[r2SCAN-D4/SMD//B3LYP-D4 with no outer waters] conversion of aqueous [Cr(C2H3O2)(H2O)5]²⁺ to [Cr(C2H3O2)2(H2O)4]⁺ by uptake of C2H3O2⁻ and loss of H2O, ligand, in any protonation state: acetate (remark: the same calculation in ωB97M-V/SMD missed its lab check; the method's mean absolute error on like measurements is 10.1 log units): common logarithm of the equilibrium binding constant at 25 °C = 13.1
[DFT (r2SCAN)] wz-GaN:Ca,Si with 16.7% Ca and 16.7% Si as percentages of all cation sites, (0001) film, 0% biaxial strain, one Ga32Ca8Si8N48 SQS (remark: not checked against measurements): a lattice parameter = 3.241 Å, lattice parameter c = 5.217 Å
[r2SCAN+rVV10] hydroxylated α-Al2O3(0001) surface with 15.3 bridging OH groups per nm², C atom (in a molecule with no bond to the surface; bonded to H, 2 C and Ru; C-C 1.41 to 1.42 Å, C-Ru 2.21 Å; one of 6 alike) of intact adsorbed (benzene)(1,3-cyclohexadiene)ruthenium, surface coverage 0.73 nm⁻²: d(C–H) = 1.08 Å, height above the topmost non-hydrogen atom of the adsorbate-free surface = 4.2 Å
[r2SCAN+rVV10] pristine Ir(111) slab, band of the antisymmetric C-H stretch of CH2 bonded to C and Ir (one mode per cell) at the reacting site after the step ZnEt* → Zn* + Et* (earlier: ZnEt2 dissociates at its bond to Et), supercell cross-section 1.0 nm² (remark: the product may have lower forms): mean bond distance of the stretching bonds = 1.095 Å